Calculated properties

Calculations on an O atom (bonded to 3 In; 3.66 Å from the defect) at interstitial H (charge +1; as a hydroxyl; nearest metals In at 2.7 Å, In at 2.8 Å, Zn at 2.8 Å, In at 2.9 Å and In at 3.1 Å) in amorphous indium zinc oxide with an atomic In:Zn ratio of 2:1 with r²SCAN (remark: not checked against measurements; a learned potential made the glass; without the cell's charged background, about 0.2 eV higher per unit of positive charge; with the core hole its sign may differ) yield an initial-state O 1s core-level binding energy shift relative to the O average in the defect-free film of -0.07 eV and an O 1s binding energy shift in the initial-state approximation, relative to the same atom without the defect of 0.24 eV. With r²SCAN, we obtain for an O atom (bonded to 1 Ga and 3 Zn; 3.01 Å from the defect) at an O vacancy with one H 2.4 Å away (charge -1; as H on metal; the missing O was bonded to 1 In, 1 Ga and 2 Zn; the metals nearest to the vacant site are In at 1.7 Å, In at 1.9 Å, Ga at 2.5 Å, In at 2.5 Å and In at 3.4 Å) in In-Ga-Zn oxide (amorphous, 3:2:1 metal atomic ratio) (remark: not checked against measurements; a learned potential made the glass; it may ionize in a larger cell; metals trap two of the electrons, and in HSE06 such forms are almost never as stable as charge +1; without the cell's charged background, about 0.2 eV higher per unit of positive charge; with the core hole its sign may differ) an initial-state O 1s core-level binding energy shift relative to the O average in the defect-free film of 0.25 eV and an O 1s binding energy shift in the initial-state approximation, relative to the same atom without the defect of 0.26 eV. Calculations on an O atom (bonded to 4 In; 2.92 Å from the defect) at an O vacancy holding two H (charge +2; as one H on metal and a hydroxyl; the missing O was bonded to 2 In and 2 Ga; nearest metals Ga at 1.8 Å, Ga at 1.9 Å, In at 2.7 Å, In at 3.2 Å and Ga at 3.5 Å) in amorphous indium gallium oxide with an atomic In:Ga ratio of 2:1 with r²SCAN (remark: not checked against measurements; a learned potential made the glass; includes a lasting rearrangement of the glass; without the cell's charged background, about 0.2 eV higher per unit of positive charge; with the core hole its sign may differ) yield an initial-state O 1s core-level binding energy shift relative to the O average in the defect-free film of 0.05 eV and an O 1s binding energy shift in the initial-state approximation, relative to the same atom without the defect of -0.29 eV. Calculations on an O atom (bonded to 3 In; 3.04 Å from the defect) at an O vacancy with one H 4.0 Å away (charge -1; as H on metal; the missing O was bonded to 4 In; the metals nearest to the vacant site are In at 1.7 Å, In at 1.9 Å, In at 2.0 Å, Zn at 3.7 Å and Ga at 3.8 Å) in In-Ga-Zn oxide (amorphous, 4:1:1 metal atomic ratio) with r²SCAN (remark: not checked against measurements; a learned potential made the glass; metals trap two of the electrons, and in HSE06 such forms are almost never as stable as charge +1; without the cell's charged background, about 0.2 eV higher per unit of positive charge; with the core hole its sign may differ) yield an initial-state O 1s core-level binding energy shift relative to the O average in the defect-free film of -0.59 eV and an O 1s binding energy shift in the initial-state approximation, relative to the same atom without the defect of 0.11 eV. Calculations on an O atom (of a hydroxyl; neighbours Ga at 1.95 Å (which has 4 O), Zn at 2.05 Å (4 O), Zn at 2.11 Å (4 O); H at 1.021 Å; 1.02 Å from the defect) at an O vacancy holding two H (charge +2; as one H on metal and a hydroxyl; the missing O was bonded to 2 In and 2 Zn; nearest metals In at 2.1 Å, In at 2.1 Å, Zn at 2.2 Å, Zn at 2.5 Å and Ga at 3.4 Å) in amorphous InGaZnO4 quenched at 3 K/ps with r²SCAN (remark: not checked against measurements; a learned potential made the glass; without the cell's charged background, about 0.2 eV higher per unit of positive charge; with the core hole its sign may differ) yield an initial-state O 1s core-level binding energy shift relative to the O average in the defect-free film of 0.90 eV and an O 1s binding energy shift in the initial-state approximation, relative to the same atom without the defect of 1.51 eV. Calculations on an O atom (bonded to 1 In and 2 Ga; 3.94 Å from the defect) at interstitial H (charge +1; as a hydroxyl; nearest metals Ga at 2.4 Å, Ga at 2.5 Å, Ga at 2.6 Å, Ga at 3.0 Å and Ga at 3.4 Å) in amorphous In-Ga oxide (In:Ga = 1:5) with r²SCAN (remark: not checked against measurements; a learned potential made the glass; without the cell's charged background, about 0.2 eV higher per unit of positive charge; with the core hole its sign may differ) yield an initial-state O 1s core-level binding energy shift relative to the O average in the defect-free film of -0.25 eV and an O 1s binding energy shift in the initial-state approximation, relative to the same atom without the defect of -0.07 eV. With r²SCAN, we obtain for an O atom (bonded to 1 In and 3 Zn; 3.01 Å from the defect) at an O vacancy (charge +2; the missing O was bonded to 4 Zn; nearest metals Zn at 1.7 Å, Zn at 2.4 Å, Zn at 2.7 Å, Zn at 2.9 Å and In at 3.1 Å) in amorphous In-Zn oxide (In:Zn = 1:5) (remark: not checked against measurements; a learned potential made the glass; includes a lasting rearrangement of the glass; without the cell's charged background, about 0.2 eV higher per unit of positive charge; with the core hole its sign may differ) an initial-state O 1s core-level binding energy shift relative to the O average in the defect-free film of -0.02 eV and an O 1s binding energy shift in the initial-state approximation, relative to the same atom without the defect of 0.14 eV. With r²SCAN, we obtain for an O atom (bonded to 1 In and 2 Ga; 3.03 Å from the defect) at an O vacancy (charge 0; the missing O was bonded to 1 In, 2 Ga and 1 Zn; nearest metals Ga at 1.5 Å, Zn at 1.8 Å, In at 2.3 Å, Ga at 2.8 Å and Zn at 3.1 Å) in In-Ga-Zn oxide (amorphous, 1:4:1 metal atomic ratio) (remark: not checked against measurements; a learned potential made the glass; with the core hole its sign may differ) an initial-state O 1s core-level binding energy shift relative to the O average in the defect-free film of -0.47 eV and an O 1s binding energy shift in the initial-state approximation, relative to the same atom without the defect of -0.05 eV. Calculations on an O atom (bonded to 2 Ga and 1 Zn; to 2 Ga and 2 Zn without the defect; 2.03 Å from the defect) at an O vacancy (charge +2; the missing O was bonded to 2 Ga and 1 Zn; nearest metals Zn at 1.6 Å, Ga at 2.2 Å, Ga at 2.6 Å, Zn at 3.2 Å and Ga at 3.3 Å) in amorphous gallium zinc oxide with an atomic Ga:Zn ratio of 1:1 with r²SCAN (remark: not checked against measurements; a learned potential made the glass; includes a lasting rearrangement of the glass; without the cell's charged background, about 0.2 eV higher per unit of positive charge; with the core hole its sign may differ) yield an initial-state O 1s core-level binding energy shift relative to the O average in the defect-free film of 0.80 eV and an O 1s binding energy shift in the initial-state approximation, relative to the same atom without the defect of 0.46 eV. Calculations on an O atom (bonded to 2 In, 1 Ga and 1 Zn; 3.37 Å from the defect) at an O vacancy (charge 0; the missing O was bonded to 3 In and 1 Ga; nearest metals Ga at 1.5 Å, In at 2.2 Å, In at 2.2 Å, In at 2.8 Å and In at 3.6 Å) in In-Ga-Zn oxide (amorphous, 10:1:1 metal atomic ratio) with r²SCAN (remark: not checked against measurements; a learned potential made the glass; the structure isn't a minimum in HSE06; includes a lasting rearrangement of the glass; with the core hole its sign may differ) yield an initial-state O 1s core-level binding energy shift relative to the O average in the defect-free film of 0.33 eV and an O 1s binding energy shift in the initial-state approximation, relative to the same atom without the defect of -0.26 eV. With r²SCAN, we obtain for an O atom (bonded to 1 In and 2 Ga; 2.03 Å from the defect) at interstitial H (charge -1; as a hydroxyl; nearest metals In at 2.6 Å, Ga at 2.8 Å, In at 2.9 Å, Ga at 3.0 Å and In at 3.1 Å) in In-Ga-Zn oxide (amorphous, 2:3:1 metal atomic ratio) (remark: not checked against measurements; a learned potential made the glass; metals trap two of the electrons, and in HSE06 such forms are almost never as stable as charge +1; includes a lasting rearrangement of the glass; without the cell's charged background, about 0.2 eV higher per unit of positive charge; with the core hole its sign may differ) an initial-state O 1s core-level binding energy shift relative to the O average in the defect-free film of 0.09 eV and an O 1s binding energy shift in the initial-state approximation, relative to the same atom without the defect of 0.60 eV. With r²SCAN, we obtain for an O atom (neighbours Ga at 1.80 Å (which has 4 O), Ga at 1.82 Å (3 O); 3.84 Å from the defect) at an O vacancy holding one H (charge -1; as H on metal; the missing O was bonded to 2 In, 1 Ga and 1 Zn; nearest metals Zn at 2.0 Å, Ga at 2.1 Å, In at 2.3 Å, In at 2.5 Å and In at 3.2 Å) in amorphous In-Ga-Zn oxide (In:Ga:Zn = 3:1:1) (remark: not checked against measurements; a learned potential made the glass; it may ionize in a larger cell; metals trap two of the electrons, and in HSE06 such forms are almost never as stable as charge +1; without the cell's charged background, about 0.2 eV higher per unit of positive charge; with the core hole its sign may differ) an initial-state O 1s core-level binding energy shift relative to the O average in the defect-free film of -0.88 eV and an O 1s binding energy shift in the initial-state approximation, relative to the same atom without the defect of -0.72 eV. Calculations on an O atom (neighbours Ga at 1.89 Å (which has 4 O), Ga at 1.92 Å (3 O), Ga at 1.98 Å (5 O); 2.08 Å from the defect) at an O vacancy with one H 2.4 Å away (charge -1; as H on metal; the missing O was bonded to 3 Ga; the metals nearest to the vacant site are Ga at 1.4 Å, Zn at 2.0 Å, Ga at 2.3 Å, Zn at 3.0 Å and Ga at 3.2 Å) in In-Ga-Zn oxide (amorphous, 1:2:1 metal atomic ratio) with r²SCAN (remark: not checked against measurements; a learned potential made the glass; metals trap two of the electrons, and in HSE06 such forms are almost never as stable as charge +1; without the cell's charged background, about 0.2 eV higher per unit of positive charge; with the core hole its sign may differ) yield an initial-state O 1s core-level binding energy shift relative to the O average in the defect-free film of 0.44 eV and an O 1s binding energy shift in the initial-state approximation, relative to the same atom without the defect of 0.65 eV. Calculations on an O atom (bonded to 2 In and 2 Zn; 3.15 Å from the defect) at an O vacancy (charge 0; the missing O was bonded to 1 In and 2 Ga; nearest metals Ga at 1.1 Å, Ga at 1.7 Å, In at 2.6 Å, In at 3.0 Å and Zn at 3.3 Å) in amorphous In-Ga-Zn oxide (In:Ga:Zn = 2:1:1) with r²SCAN (remark: not checked against measurements; a learned potential made the glass; with the core hole its sign may differ) yield an initial-state O 1s core-level binding energy shift relative to the O average in the defect-free film of 0.64 eV and an O 1s binding energy shift in the initial-state approximation, relative to the same atom without the defect of -0.03 eV. Calculations on an O atom (bonded to 2 Ga and 2 Zn; to 2 Ga and 1 Zn without the defect; 2.60 Å from the defect) at an O vacancy holding one H (charge -1; as H on metal; the missing O was bonded to 2 Ga and 1 Zn; nearest metals Ga at 1.4 Å, Zn at 1.8 Å, Ga at 2.2 Å, Ga at 3.1 Å and Ga at 3.2 Å) in amorphous gallium zinc oxide with an atomic Ga:Zn ratio of 2:1 with r²SCAN (remark: not checked against measurements; a learned potential made the glass; metals trap two of the electrons; without the cell's charged background, about 0.2 eV higher per unit of positive charge; with the core hole its sign may differ) yield an initial-state O 1s core-level binding energy shift relative to the O average in the defect-free film of 0.66 eV and an O 1s binding energy shift in the initial-state approximation, relative to the same atom without the defect of 0.53 eV. With r²SCAN, we obtain for an O atom (bonded to 2 In and 2 Ga; 3.72 Å from the defect) at an O vacancy with one H 2.4 Å away (charge -1; as H on metal; the missing O was bonded to 1 In and 2 Ga; the metals nearest to the vacant site are Ga at 1.3 Å, In at 1.9 Å, Ga at 2.2 Å, Ga at 3.6 Å and In at 3.6 Å) in amorphous In-Ga oxide (In:Ga = 1:1) (remark: not checked against measurements; a learned potential made the glass; metals trap two of the electrons, and in HSE06 such forms are almost never as stable as charge +1; without the cell's charged background, about 0.2 eV higher per unit of positive charge; with the core hole its sign may differ) an initial-state O 1s core-level binding energy shift relative to the O average in the defect-free film of -0.39 eV and an O 1s binding energy shift in the initial-state approximation, relative to the same atom without the defect of 0.01 eV. With r²SCAN, we obtain for an O atom (bonded to 3 In and 1 Ga; 3.74 Å from the defect) at interstitial H (charge -1; as H on metal; nearest metals Ga at 1.6 Å, Ga at 2.9 Å, In at 2.9 Å, In at 3.0 Å and Ga at 3.2 Å) in amorphous In-Ga oxide (In:Ga = 3:1) (remark: not checked against measurements; a learned potential made the glass; usually not the lowest form at this charge; without the cell's charged background, about 0.2 eV higher per unit of positive charge; with the core hole its sign may differ) an initial-state O 1s core-level binding energy shift relative to the O average in the defect-free film of -0.13 eV and an O 1s binding energy shift in the initial-state approximation, relative to the same atom without the defect of -0.06 eV. Calculations on an O atom (neighbours Zn at 2.09 Å (which has 4 O), In at 2.22 Å (5 O), In at 2.23 Å (5 O), In at 2.34 Å (7 O)) in In-Ga-Zn oxide (amorphous, 2:1:2 metal atomic ratio) (defect-free, quenched sample 5) with r²SCAN (remark: not checked against measurements; a learned potential made the glass) yield an initial-state O 1s core-level binding energy shift relative to the O average in the defect-free film of 0.27 eV. Calculations on an O atom (bonded to 4 In; 3.94 Å from the defect) at an O vacancy holding one H (charge +1; as H on metal; the missing O was bonded to 4 In; nearest metals In at 2.0 Å, In at 2.4 Å, In at 2.5 Å, In at 2.6 Å and In at 3.4 Å) in In2O3 in the amorphous state with r²SCAN (remark: not checked against measurements; a learned potential made the glass; without the cell's charged background, about 0.2 eV higher per unit of positive charge; with the core hole its sign may differ) yield an initial-state O 1s core-level binding energy shift relative to the O average in the defect-free film of -0.05 eV and an O 1s binding energy shift in the initial-state approximation, relative to the same atom without the defect of 0.01 eV. Calculations on an O atom (bonded to 2 Ga; 2.64 Å from the defect) at an O vacancy with one H 2.6 Å away (charge -1; as H on metal; the missing O was bonded to 4 Ga; the metals nearest to the vacant site are Ga at 1.5 Å, Ga at 1.8 Å, Ga at 2.3 Å, Ga at 2.3 Å and Ga at 3.3 Å) in Ga2O3 in the amorphous state with r²SCAN (remark: not checked against measurements; a learned potential made the glass; metals trap two of the electrons; without the cell's charged background, about 0.2 eV higher per unit of positive charge; with the core hole its sign may differ) yield an initial-state O 1s core-level binding energy shift relative to the O average in the defect-free film of -0.99 eV and an O 1s binding energy shift in the initial-state approximation, relative to the same atom without the defect of -0.52 eV. With r²SCAN, we obtain for an O atom (bonded to 1 In and 3 Zn; 2.99 Å from the defect) at an O vacancy (charge 0; the missing O was bonded to 4 Zn; nearest metals Zn at 1.4 Å, Zn at 1.6 Å, Zn at 1.7 Å, Zn at 2.3 Å and Zn at 3.1 Å) in amorphous indium zinc oxide with an atomic In:Zn ratio of 1:2 (remark: not checked against measurements; a learned potential made the glass; with the core hole its sign may differ) an initial-state O 1s core-level binding energy shift relative to the O average in the defect-free film of 0.13 eV and an O 1s binding energy shift in the initial-state approximation, relative to the same atom without the defect of 0.08 eV. With r²SCAN, we obtain for an O atom (bonded to 2 In and 2 Zn; 2.82 Å from the defect) at an O vacancy holding one H (charge -1; as H on metal; the missing O was bonded to 3 In; nearest metals In at 1.9 Å, In at 2.2 Å, In at 2.2 Å, Zn at 3.5 Å and Zn at 3.5 Å) in In-Ga-Zn oxide (amorphous, 3:1:2 metal atomic ratio) (remark: not checked against measurements; a learned potential made the glass; it may ionize in a larger cell; metals trap two of the electrons, and in HSE06 such forms are almost never as stable as charge +1; includes a lasting rearrangement of the glass; without the cell's charged background, about 0.2 eV higher per unit of positive charge; with the core hole its sign may differ) an initial-state O 1s core-level binding energy shift relative to the O average in the defect-free film of 0.30 eV and an O 1s binding energy shift in the initial-state approximation, relative to the same atom without the defect of -0.05 eV. With r²SCAN, we obtain for an O atom (bonded to 2 In and 2 Ga; 3.12 Å from the defect) at an O vacancy holding two H (charge +2; as one H on metal and a hydroxyl; the missing O was bonded to 2 In and 1 Ga; nearest metals Ga at 1.9 Å, In at 2.7 Å, Ga at 3.0 Å, Ga at 3.2 Å and In at 3.4 Å) in amorphous In-Ga oxide (In:Ga = 1:2) (remark: not checked against measurements; a learned potential made the glass; without the cell's charged background, about 0.2 eV higher per unit of positive charge; with the core hole its sign may differ) an initial-state O 1s core-level binding energy shift relative to the O average in the defect-free film of -0.09 eV and an O 1s binding energy shift in the initial-state approximation, relative to the same atom without the defect of -0.06 eV. With r²SCAN, we obtain for an O atom (bonded to 1 Ga and 3 Zn; 2.78 Å from the defect) at interstitial H (charge -1; as H on metal; nearest metals Zn at 1.7 Å, Ga at 1.9 Å, Zn at 2.1 Å, Ga at 2.4 Å and Zn at 2.9 Å) in In-Ga-Zn oxide (amorphous, 1:3:6 metal atomic ratio) (remark: not checked against measurements; a learned potential made the glass; usually not the lowest form at this charge; without the cell's charged background, about 0.2 eV higher per unit of positive charge; with the core hole its sign may differ) an initial-state O 1s core-level binding energy shift relative to the O average in the defect-free film of 0.56 eV and an O 1s binding energy shift in the initial-state approximation, relative to the same atom without the defect of 0.16 eV. With r²SCAN, we obtain for an O atom (of a hydroxyl; neighbours Zn at 2.18 Å (which has 5 O), In at 2.24 Å (5 O), In at 2.25 Å (5 O); H at 0.986 Å; 0.99 Å from the defect) at interstitial H (charge +1; as a hydroxyl; nearest metals Zn at 2.3 Å, Zn at 2.3 Å, Zn at 2.6 Å, In at 2.6 Å and In at 2.8 Å) in amorphous In-Zn oxide (In:Zn = 1:1) (remark: not checked against measurements; a learned potential made the glass; without the cell's charged background, about 0.2 eV higher per unit of positive charge; with the core hole its sign may differ) an initial-state O 1s core-level binding energy shift relative to the O average in the defect-free film of 0.57 eV and an O 1s binding energy shift in the initial-state approximation, relative to the same atom without the defect of 1.00 eV. Calculations on an O atom (bonded to 1 In and 3 Zn; 2.79 Å from the defect) at interstitial H (charge +1; as a hydroxyl; nearest metals Zn at 2.4 Å, Zn at 2.4 Å, Zn at 2.6 Å, Zn at 2.6 Å and In at 2.6 Å) in amorphous In-Zn oxide (In:Zn = 1:3) with r²SCAN (remark: not checked against measurements; a learned potential made the glass; without the cell's charged background, about 0.2 eV higher per unit of positive charge; with the core hole its sign may differ) yield an initial-state O 1s core-level binding energy shift relative to the O average in the defect-free film of 0.81 eV and an O 1s binding energy shift in the initial-state approximation, relative to the same atom without the defect of 0.00 eV. With r²SCAN, we obtain for an O atom (bonded to 1 In, 1 Ga and 2 Zn; 3.48 Å from the defect) at interstitial H (charge -1; as a hydroxyl; nearest metals Zn at 2.5 Å, Zn at 2.5 Å, Zn at 2.7 Å, Ga at 2.8 Å and In at 3.1 Å) in In-Ga-Zn oxide (amorphous, 1:1:2 metal atomic ratio) (remark: not checked against measurements; a learned potential made the glass; it may ionize in a larger cell; metals trap two of the electrons, and in HSE06 such forms are almost never as stable as charge +1; includes a lasting rearrangement of the glass; without the cell's charged background, about 0.2 eV higher per unit of positive charge; with the core hole its sign may differ) an initial-state O 1s core-level binding energy shift relative to the O average in the defect-free film of 0.09 eV and an O 1s binding energy shift in the initial-state approximation, relative to the same atom without the defect of 0.03 eV. With r²SCAN, we obtain for an O atom (bonded to 1 Ga and 3 Zn; to 1 Ga and 2 Zn without the defect; 2.78 Å from the defect) at an O vacancy holding two H (charge 0; as two H on metals; the missing O was bonded to 1 Ga and 3 Zn; nearest metals Zn at 2.0 Å, Ga at 2.2 Å, Zn at 2.3 Å, Zn at 2.3 Å and Ga at 3.3 Å) in amorphous Ga-Zn oxide (Ga:Zn = 1:2) (remark: not checked against measurements; a learned potential made the glass; with the core hole its sign may differ) an initial-state O 1s core-level binding energy shift relative to the O average in the defect-free film of 0.10 eV and an O 1s binding energy shift in the initial-state approximation, relative to the same atom without the defect of 0.39 eV. With r²SCAN, we obtain for an O atom (bonded to 3 Ga; 3.04 Å from the defect) at an O vacancy (charge 0; the missing O was bonded to 2 Ga and 1 Zn; nearest metals Ga at 1.6 Å, Ga at 1.6 Å, Zn at 2.3 Å, Ga at 2.9 Å and Ga at 3.2 Å) in amorphous Ga-Zn oxide (Ga:Zn = 5:1) (remark: not checked against measurements; a learned potential made the glass; with the core hole its sign may differ) an initial-state O 1s core-level binding energy shift relative to the O average in the defect-free film of 0.54 eV and an O 1s binding energy shift in the initial-state approximation, relative to the same atom without the defect of 0.02 eV. With r²SCAN, we obtain for an O atom (bonded to 2 Ga and 1 Zn; 1.94 Å from the defect) at interstitial H (charge -1; as a hydroxyl; nearest metals Ga at 2.3 Å, Zn at 2.4 Å, Zn at 2.7 Å, In at 2.8 Å and Ga at 2.8 Å) in amorphous In-Ga-Zn oxide (In:Ga:Zn = 1:3:2) (remark: not checked against measurements; a learned potential made the glass; metals trap two of the electrons, and in HSE06 such forms are almost never as stable as charge +1; includes a lasting rearrangement of the glass; without the cell's charged background, about 0.2 eV higher per unit of positive charge; with the core hole its sign may differ) an initial-state O 1s core-level binding energy shift relative to the O average in the defect-free film of 0.27 eV and an O 1s binding energy shift in the initial-state approximation, relative to the same atom without the defect of 0.20 eV. Calculations on an O atom (bonded to 1 Ga and 2 Zn; 3.04 Å from the defect) at an O vacancy (charge +2; the missing O was bonded to 1 Ga and 3 Zn; nearest metals Zn at 2.3 Å, Zn at 2.4 Å, Zn at 2.5 Å, Ga at 3.1 Å and Zn at 3.4 Å) in amorphous Ga-Zn oxide (Ga:Zn = 1:5) with r²SCAN (remark: not checked against measurements; a learned potential made the glass; includes a lasting rearrangement of the glass; without the cell's charged background, about 0.2 eV higher per unit of positive charge; with the core hole its sign may differ) yield an initial-state O 1s core-level binding energy shift relative to the O average in the defect-free film of -0.05 eV and an O 1s binding energy shift in the initial-state approximation, relative to the same atom without the defect of 0.24 eV.